Computed values

formula	space group	system	theory	remark	result
wurtzite GaN	P63mc	P on N's site next to interstitial H, charge -1, Cs symmetry, local vibrational mode: the 3rd highest of 3	r²SCAN	-	harmonic wavenumber 1222 cm-1; harmonic wavenumber (D in place of the defect's H) 903 cm-1
reduced-density amorphous InGaZnO4 (ρ = 4.75 g cm⁻³)	-	O atom (bonded to 1 In and 2 Ga; 3.09 Å from the defect) at an O vacancy holding one H (charge -1; as H on metal; the missing O was bonded to 1 Ga and 3 Zn; nearest metals Ga at 1.7 Å, Zn at 1.8 Å, Zn at 2.1 Å, Ga at 3.7 Å and In at 3.7 Å)	LAK on r2SCAN geometries	such values missed their lab check; a learned potential made the glass; it may ionize in a larger cell; metals trap two of the electrons, and in HSE06 such forms are almost never as stable as charge +1	quadrupole coupling C_Q of ¹⁷O 4.19 MHz
HfF4(100)	-	top Hf atom (originally bonded to 6 F) carrying 2 C2H5 (the surface has 2 F fewer), surface unit cell of 1.52 nm²	r2SCAN+rVV10	-	Bader charge of the Hf atom 2.61 e; total Bader charge of the ligands -0.98 e; outward displacement of the Hf atom 0.18 Å; length of the Hf atom's shortest bond to the surface 2.16 Å; number of the Hf atom's remaining bonds to the surface 5
gas-phase dissociative electron attachment e⁻ + Co(allyl)(CO)3 → Co(CO)3 + allyl⁻	-	-	r2SCAN-D4//ωB97X-D3(BJ)	not checked against measurements; the double hybrid and the other functionals disagree	thermochemical threshold energy at 0 K 2.06 eV
the reaction RhCl(PF3)* → RhCl* + PF3* on Rh(111) precovered with 2.0 CN per nm²	-	1.01 nm² cell	harmonic transition-state theory on r2SCAN+rVV10//rev-vdW-DF2	the same calculation in rev-vdW-DF2 missed its lab check on clean surfaces' barriers; the barrier may be too high, as the path starts above the reactants' lowest state; the slab's lower magnetic state isn't used	log10 of the forward rate constant in s⁻¹ (200 °C) 1.5; log10 of the forward rate constant in s⁻¹ (300 °C) 3.6; log10 of the forward rate constant in s⁻¹ (400 °C) 5.0; log10 of the backward rate constant in s⁻¹ (300 °C, per site at unit coverages) 0.0
unsaturated bond on a Ga atom bonded to three N atoms, close to the interface of SiO2 on the polar faces of GaN	-	0.7 Å into the GaN from interface 1, the Ga face, (0001), of GaN against SiO2, total charge 0, reaction: Ga• + H2 → Ga-H + H	RPBE	one path at one site in one model; the released atom ends up bonded, not free; the reactants have a lower arrangement; not checked against measurements	energy of the initial state relative to the neutral dangling bond alone and H2 in the gas 0.87 eV
pristine Cu(111)	-	C atom (bonded to 3 C, and to Cu of the surface) of intact adsorbed benzaldehyde, adsorbed at an areal density of 1.14/nm²	r2SCAN on r2SCAN+rVV10 geometries	-	Bader charge of C (ground state) -0.14 e; Bader charge of C (with the core hole, counting its charge) -1.28 e; adsorbate's gain of Bader electrons with the core hole (which overstates the charge transfer) 0.89
isolated slab with 8 metal-atom layers built from bulk ferroelectric Pca21 HfO2 in the (111) orientation	-	P ∥ c, F⁻(ads) on the P+ face and substitutional F_O on the P− face, 1 of each per 45 Å² cell	r2SCAN+rVV10	not checked against measurements	mean cation Bader charge in cation layer 7 (counted from the polarization's positive face) 2.67 e; mean cation Bader charge in cation layer 8 (counted from the polarization's positive face) 2.65 e
pristine Mo(110)	-	surface Mo atom (bonded to H and 10 Mo, and to S of the adsorbate; 0.1 Å above the adsorbate-free surface's top heavy atom) beside the adsorbed product of the step EtSH → SEt* + H* (EtSH dissociates at a bond to H), adsorbed at an areal density of 0.89/nm²	r2SCAN+rVV10	the product may have lower forms	bond length Mo-H 1.91 Å; shortest bond length Mo-Mo 2.70 Å; longest bond length Mo-Mo 3.16 Å; bond length Mo-S (to the adsorbate) 2.47 Å
amorphous In-Ga-Zn oxide (In:Ga:Zn = 1:1:2)	-	O atom (bonded to 1 In and 2 Zn; 2.15 Å from the defect) at an O vacancy (charge +2; the missing O was bonded to 2 In and 2 Zn; nearest metals In at 2.0 Å, Zn at 2.4 Å, In at 2.5 Å, Zn at 3.2 Å and Zn at 3.3 Å)	LAK on r2SCAN geometries	such values missed their lab check; a learned potential made the glass; includes a lasting rearrangement of the glass	quadrupole coupling C_Q of ¹⁷O -3.19 MHz
corundum-type Ga2O3	-	lithium at an interstitial site, net charge +1 per defect, number density 1 x 10^20/cm^3, scattering by free charge carriers excluded	HSE06 (partly with r2SCAN force constants) + T-matrix and Boltzmann transport	the same calculation in r2SCAN missed its lab check on dopants that give free carriers; the defect's scattering is probably a little low	mean phonon-defect scattering rate (1.5 THz) 0.63 ns⁻¹; mean phonon-defect scattering rate (2 THz) 2.0 ns⁻¹; mean phonon-defect scattering rate (3 THz) 18 ns⁻¹; mean phonon-defect scattering rate (4 THz) 63 ns⁻¹; mean phonon-defect scattering rate (6 THz) 57 ns⁻¹; mean phonon-defect scattering rate (8 THz) 100 ns⁻¹
the aqueous cleavage of the Si-N bond of Si(NH2)-NH at a corner of the cage Si4(NH)6, whose other corners bear H (a cluster model of silicon nitride) by HF	-	3 further explicit waters, etchant at 1 mol/L, an alternative to the lowest path found, associative path	r2SCAN-D4/SMD//B3LYP-D4	this method missed its lab check; ωB97M-V's Si-N barriers are far below those from measured etch rates	Gibbs energy barrier at 25 °C (largest rise from the reactants or any minimum reached first) 11.1 kJ/mol
BN	F-43m, #216	silicon incorporated on the nitrogen sublattice	r2SCAN with HSE06 band edges	a further charge may be stable; this method missed its lab check	highest stable charge 1 e; lowest stable charge -1 e
InGaZnO4 (R3m) with Sb on 6.25% of the In sites (7.7×10²⁰ cm⁻³)	-	crystal with Ga and Zn in separate layers, periodic array of neutral dopants, at the undoped r2SCAN lattice, no spin-orbit coupling	LAK on r2SCAN geometries	not checked against measurements	theoretical mean energy of the impurity band in the gap (above the valence band edge) 1.61 eV; theoretical bottom of the impurity band in the gap (above the valence band edge) 1.34 eV; theoretical top of the impurity band in the gap (above the valence band edge) 1.66 eV; filling of the impurity band in the gap 100 %; share on Sb of the impurity band in the gap 31 %; share on Sb's neighbors of the impurity band in the gap 50 %
amorphous InGaZnO_x (In/Ga/Zn molar ratio 1/4/1)	-	Ga atom (bonded to 4 O; 3.24 Å from the defect) at interstitial H (charge -1; as H on metal; nearest metals Ga at 1.6 Å, Ga at 1.7 Å, Ga at 2.9 Å, Ga at 3.1 Å and Ga at 3.2 Å)	HSE06 on r2SCAN geometries	such values missed their lab check; a learned potential made the glass; usually not the lowest form at this charge	quadrupole coupling C_Q of ⁷¹Ga 20.1 MHz
Al3Zr	Pm-3m, #221	aluminum self-interstitial, lowest-energy non-dumbbell interstitial found, in an open site	RPBE + dilute-defect thermodynamics with r2SCAN vibrations	not checked against measurements	log10 of the equilibrium concentration per lattice site at 400 °C (stoichiometric crystal) -23.2; log10 of the equilibrium concentration per lattice site at 400 °C (0.2 at.% excess Al) -22.5; log10 of the equilibrium concentration per lattice site at 400 °C (0.2 at.% excess Zr) -23.9
reaction Ru(hfac)(CO)2* → Ru(hfac)(CO)* + CO* on Ru(0001)	-	hfac: hexafluoroacetylacetonate	harmonic transition-state theory on r2SCAN+rVV10//rev-vdW-DF2	the same calculation in rev-vdW-DF2 missed its lab check on barriers	log10 of the forward rate constant in s⁻¹ (200 °C) 7.8; log10 of the forward rate constant in s⁻¹ (300 °C) 8.7; log10 of the forward rate constant in s⁻¹ (400 °C) 9.4; log10 of the backward rate constant in s⁻¹ (300 °C, per site at unit coverages) 8.6
gas-phase reaction Rh(iPr-amd)(chd) → Rh(iPr-amd) + chd	-	chd: 1,3-cyclohexadiene, iPr-amd: N,N'-diisopropylacetamidinato	r2SCAN-D4//PBE0-D3(BJ)	not checked against measurements; a ground state's spin is unsure	bond dissociation enthalpy at 298 K 337.4 kJ/mol
the gas-phase reaction Si(NMe2)4 → SiH(NMe2)3 + MeN=CH2	-	-	transition-state theory on CCSD(T)//PBE0-D3(BJ)	not checked against measurements	log10 of the high-pressure rate constant in s⁻¹ (200 °C) -24.2; log10 of the high-pressure rate constant in s⁻¹ (300 °C) -17.7; log10 of the high-pressure rate constant in s⁻¹ (400 °C) -13.0
amorphous InGaZnO_x (In/Ga/Zn molar ratio 2/1/1)	-	Zn atom (bonded to 4 O at 1.90 to 2.09 Å), quenched, defect-free, sample ID 3	LAK on r2SCAN geometries	such values missed their lab check; a learned potential made the glass	quadrupole coupling C_Q of ⁶⁷Zn 27.2 MHz
a-Al2O3 (7.2 OH/nm²)	-	MoO2Cl2 adsorbed on a full inhibitor layer of benzotriazole (bound by benzotriazole + OH* → C6H4N3* + H2O; 3.6 per nm²), 1.11 nm² surface unit cell	transition-state theory on r2SCAN+rVV10	not checked against measurements; one patch of a glass that a learned potential made; the slab has a lower form; with estimated vibrations	log10 of the rate constant of molecular desorption in s⁻¹ (250 °C) 13.0
α-cristobalite SiO2(101) with 4.9 Si-H per nm²	-	reaction Si-H* + MoOCl4 → Si-Cl* + MoHOCl3, 1.63 nm² cell, gas at 10 Pa	transition-state theory on ωB97M-V//r2SCAN+rVV10	r2SCAN+rVV10 missed its lab check on sticking probabilities	log10 of the net rate per site in s⁻¹, ignoring competing reactions (150 °C) -8.7; log10 of the net rate per site in s⁻¹, ignoring competing reactions (250 °C) -7.2; log10 of the net rate per site in s⁻¹, ignoring competing reactions (350 °C) -6.1; log10 of the net rate per site in s⁻¹, ignoring competing reactions (450 °C) -5.3
the aqueous cleavage of the Ta-O bond of TaO(OH)2-OTaO(OH)2 (a cluster model of Ta2O5) by acid hydrolysis with H3O⁺	-	no further explicit waters, etchant at 1 mol/L, hydrolysis	ωB97M-V/SMD//B3LYP-D4	this method missed its lab check; the change with temperature is unreliable; the metal has fewer neighbors than in many solids, so may react far more easily than its film; the metal may hold too few waters; with so few waters the separated reactants lie too high, so the etchant seems too reactive; ωB97M-V's barriers on metals are below measured ones; forms with a further bridge, which can be much lower, were left out	Gibbs energy barrier at 80 °C (largest rise from the reactants or any minimum reached first) 60.1 kJ/mol; log10 of the Eyring rate per bond in s⁻¹ (80 °C, 1 mol/L of etchant) 4.0; Gibbs energy barrier at 160 °C (largest rise from the reactants or any minimum reached first) 61.3 kJ/mol; log10 of the Eyring rate per bond in s⁻¹ (160 °C, 1 mol/L of etchant) 5.6
gas-phase dissociative ionization e⁻ + As(iPr)Cl2 → AsCl2 + iPr⁺ + 2 e⁻	-	-	r2SCAN-D4//ωB97X-D3(BJ)	not checked against measurements	thermochemical threshold energy at 0 K 9.67 eV
Cl/RuAl(110) with 16.0 Cl atoms nm⁻² adsorbed on the originally clean surface	-	surface unit cell of 1.00 nm²	r2SCAN+rVV10	a rebuilt layer, which a real surface needn't reach; r2SCAN+rVV10's magnetism here may be an artefact	mean Bader charge before the modification (surface Al bonded to 1 Cl of the added atoms) 1.72 e; mean Bader charge after the modification (surface Al bonded to 1 Cl of the added atoms) 2.15 e; mean length of the intact back bonds to Ru before the modification (surface Al bonded to 1 Cl of the added atoms) 2.574 Å; mean length of the intact back bonds to Ru after the modification (surface Al bonded to 1 Cl of the added atoms) 2.612 Å
ZnO	-	cobalt incorporated on the zinc sublattice, charge +1, spin 2, about Cs symmetry, nucleus: O with 4 Zn at 1.96 to 2.00 Å, 3.2 Å from the atom with the most spin	HSE	-	principal ¹⁷O hyperfine value (smallest in size) 0.23 MHz; principal ¹⁷O hyperfine value (middle in size) 0.85 MHz; principal ¹⁷O hyperfine value (largest in size) 0.95 MHz; core-polarization part of the isotropic ¹⁷O hyperfine coupling -0.04 MHz
neutral V atom interacting with a neutral As atom in vacuum	-	lowest-energy state found, μ > 0 for As(δ+) polarity	scalar-relativistic r2SCAN	-	dipole moment (0.25 Å apart) 1.92 D; dipole moment (0.3 Å apart) -0.18 D; dipole moment (0.35 Å apart) -0.76 D; dipole moment (0.4 Å apart) -2.79 D; dipole moment (0.45 Å apart) -3.87 D; dipole moment (0.5 Å apart) -4.31 D
diamond cubic Si	Fd-3m	Ge on Si's site next to interstitial C, charge -1, spin 1/2, about Cs symmetry, nucleus: Si with 4 Si at 2.37 to 2.44 Å, 3.37 Å from the atom with the most spin	r2SCAN on HSE06 geometries	-	net spin on the atom (in its Voronoi cell) 0.035 electrons
amorphous InGaZnO_x (In/Ga/Zn molar ratio 2/1/2)	-	H atom (neighbours In at 1.74 Å (which has 4 O); nearest O at 2.67 and 2.82 Å) at an O vacancy holding one H (charge -1; as H on metal; the missing O was bonded to 3 In; nearest metals In at 2.1 Å, In at 2.1 Å, In at 2.2 Å, Ga at 3.3 Å and In at 3.3 Å)	LAK on r2SCAN geometries	such values missed their lab check, which had only other elements; a learned potential made the glass; metals trap two of the electrons, and in HSE06 such forms are almost never as stable as charge +1	quadrupole coupling C_Q of ²H 0.064 MHz; field-gradient asymmetry η 0.06
zinc blende Si0.5Ge0.5	-	phosphorus–oxygen complex (P_Ge–O_i), atomically ordered alloy, global-minimum geometry for each charge state q	r²SCAN	not checked against measurements	lowest principal value of the elastic dipole (positive if it expands the crystal) (charge -1, Fermi level at the valence band top) -2.9 eV; middle principal value of the elastic dipole (positive if it expands the crystal) (charge -1, Fermi level at the valence band top) 0.3 eV; highest principal value of the elastic dipole (positive if it expands the crystal) (charge -1, Fermi level at the valence band top) 2.4 eV
aqueous-phase scission of the silicon–oxygen bond in Si(OSiH3)(OH)2-OSiH3 (a molecular model for SiO2) by HF	-	no further explicit waters, etchant at 1 mol/L, associative path	LC-ωPBE-D3(BJ)/SMD//B3LYP-D4	this method missed its lab check	Gibbs energy barrier at 25 °C (largest rise from the reactants or any minimum reached first) 101.9 kJ/mol; log10 of the Eyring rate per bond in s⁻¹ (25 °C, 1 mol/L of etchant) -5.1
an isolated pair of neutral C and Na atoms	-	lowest electronic state found, head-on collision, by centre-of-mass energy	scalar-relativistic r2SCAN	not checked against measurements	distance of closest approach (at 1 eV) 1.569 Å; distance of closest approach (at 3 eV) 1.455 Å; distance of closest approach (at 10 eV) 1.177 Å; distance of closest approach (at 30 eV) 0.875 Å; distance of closest approach (at 100 eV) 0.620 Å; distance of closest approach (at 300 eV) 0.4345 Å